Tl2VSiO5 in P4/nmm
functional: PBE+U
largest local spin magnetic moment μ_spin: 1.040 Bohr magnetons

Mn3GaVSe8 in R3m, -1% biaxial strain in the (0001) plane
functional: HSE06
remark: doubtful
largest local spin magnetic moment μ_spin: 3.449 Bohr magnetons

CaCr2S4 in P2/m, spins up-up-down
functional: PBEsol
largest local spin magnetic moment μ_spin: 2.868 Bohr magnetons
relative energy (ferromagnetic start = 0): -1.712 meV per Cr atom

CdMnS2 (cadmium manganese sulfide) in Cm, #8
functional: vdW-DF-cx+U
largest local spin magnetic moment μ_spin: 4.550 Bohr magnetons